First-principles data

HZO [#4], Se substitutional on O (SeO), ordered alloy, substitution at a 2a site surrounded by 2 zirconium, 1 hafnium and 1 oxygen atoms, on average 2.21 Å away by DFT-HSE06 (remark: this charge state isn't settled) → distance from the Se atom to its nearest neighbour, Zr (charge -1) 2.43 Å, displacement of the Se atom from the lattice site (charge -1) 0.44 Å, distance from the Se atom to its nearest neighbour, Zr (charge -2) 2.44 Å, displacement of the Se atom from the lattice site (charge -2) 0.33 Å